Computed values

Compound	System	Theory	Remark	Unrelaxed removal energy of neutral Cl (all atoms fixed) [eV]
hydrogen-terminated silicon (100)-(2×1) with singly capped dimer atoms and 5.1 × 10¹⁴ cm⁻² of chlorine in place of hydrogen	recoil ejection of Cl from the surface, primary knock-on atom Cl in the topmost position, 1 Cl–Si bond to the slab, directed along the normal toward vacuum, 1.18 nm² cell, 0 K	r2SCAN	this method missed its lab check on differences between elements' cohesive energies	4.09